Crystal & Symmetry & Case & Method & Remark & Hole effective mass mh* harmonically averaged over directions [m0] \\
\hline
InBiS₂Te & Imm2 & under 4 GPa pressure & DFT (LDA) & doubtful & 0.610 \\